First-principles data

HSE06 on r²SCAN geometries predicts that an O atom (bonded to 3 In and 1 Zn; 2.96 Å from the defect) at an O vacancy holding one H (charge +1; as H on metal; the missing O was bonded to 1 In and 2 Ga; nearest metals Ga at 2.0 Å, In at 2.0 Å, Ga at 2.4 Å, Ga at 3.5 Å and Zn at 3.5 Å) in amorphous In-Ga-Zn-O (In:Ga:Zn = 2:3:1) (remark: such values missed their lab check; a learned potential made the glass) has a C_Q (e²qQ/h) of ¹⁷O of 1.31 MHz.